DFT results

Formula, Symmetry, Functional, Result
Ag1 Ga1 La4, #124, DFT (r2SCAN), ε2^inter(3 eV) 6.8; ε2^inter(5 eV) 4.8
Rh5Ga4Sn, P4/mmm, DFT (r2SCAN), ε2^inter(3 eV) 12; ε2^inter(5 eV) 5.4
Si1 Sr1, #62, DFT (r2SCAN), ε2^inter(0.5 eV) 6.4; ε2^inter(0.75 eV) 10; ε2^inter(1 eV) 13; ε2^inter(1.25 eV) 8.5; ε2^inter(1.5 eV) 5.2; ε2^inter(2 eV) 15
Pt2 Si2 Y1, #69, DFT (r2SCAN), ε2^inter(0.5 eV) 42; ε2^inter(0.75 eV) 33; ε2^inter(1 eV) 29; ε2^inter(1.25 eV) 22; ε2^inter(1.5 eV) 19; ε2^inter(2 eV) 15